Calculated properties

[r²SCAN+rVV10 and r²SCAN] CdZnSe₂ (space group Pmn2₁, orthorhombic): strongest infrared line = 178 cm-1, strongest infrared line's intensity = 152 km/mol, total infrared intensity = 652 km/mol, highest polar longitudinal frequency = 237 cm-1
[r2SCAN] zinc germanium nitride (ZnGeN₂) (space group P2₁/c, monoclinic): strongest infrared line = 571 cm-1, strongest infrared line's intensity = 738 km/mol, total infrared intensity = 3224 km/mol, highest polar longitudinal frequency = 817 cm-1
[r2SCAN] SrMgH₄ (space group Cmc2₁, orthorhombic): strongest infrared line = 656 cm-1, strongest infrared line's intensity = 2784 km/mol, total infrared intensity = 11558 km/mol, highest polar longitudinal frequency = 1444 cm-1
[r²SCAN+rVV10 and r²SCAN] CdAlBiTe (space group R3m, rhombohedral): strongest infrared line = 282 cm-1, strongest infrared line's intensity = 355 km/mol, total infrared intensity = 771 km/mol, highest polar longitudinal frequency = 312 cm-1
[r²SCAN+U and HSE06] KFe3(SeO4)2(OH)6 (space group R-3m): strongest infrared line = 3542 cm-1, strongest infrared line's intensity = 4101 km/mol, total infrared intensity = 19541 km/mol, highest polar longitudinal frequency = 3594 cm-1
[r²SCAN+rVV10 and r²SCAN] rucklidgeite (PbBi2Te4) (space group R-3m): strongest infrared line = 59 cm-1, strongest infrared line's intensity = 2903 km/mol, total infrared intensity = 3668 km/mol, highest polar longitudinal frequency = 141 cm-1
[PBEsol+U] Ag₃InF₈ (space group P1, triclinic): strongest infrared line = 387 cm-1, strongest infrared line's intensity = 307 km/mol, total infrared intensity = 2235 km/mol, highest polar longitudinal frequency = 495 cm-1
[r²SCAN and PBEsol+U] SrIr2O6 (space group P-31m): strongest infrared line = 576 cm-1, strongest infrared line's intensity = 2383 km/mol, total infrared intensity = 5007 km/mol, highest polar longitudinal frequency = 601 cm-1
[r²SCAN and HSE06] BaAgW₂O₈ (space group P1̄, triclinic): strongest infrared line = 577 cm-1, strongest infrared line's intensity = 3491 km/mol, total infrared intensity = 11315 km/mol, highest polar longitudinal frequency = 944 cm-1
[r2SCAN] Li3BN2 (space group P21/c): strongest infrared line = 1744 cm-1, strongest infrared line's intensity = 1103 km/mol, total infrared intensity = 3989 km/mol, highest polar longitudinal frequency = 1823 cm-1
[r2SCAN] RbLiMoO4 (space group Cc): strongest infrared line = 840 cm-1, strongest infrared line's intensity = 700 km/mol, total infrared intensity = 3489 km/mol, highest polar longitudinal frequency = 934 cm-1
[r2SCAN] K2SrV4O12 (space group P4/nbm): strongest infrared line = 819 cm-1, strongest infrared line's intensity = 8237 km/mol, total infrared intensity = 14027 km/mol, highest polar longitudinal frequency = 1023 cm-1